At the r2SCAN+rVV10 level, the etch step (*Si)2(*SiF)SiF + H(g) → (*Si)2SiHF + *SiF• (H• breaking the Si-Si dimer bond) on Si(100)-(2×1), with one F on each dimer atom (1.18 nm² cell) (remark: not checked against measurements) shows an energy of reaction, separated reactants to product of -1.46 eV.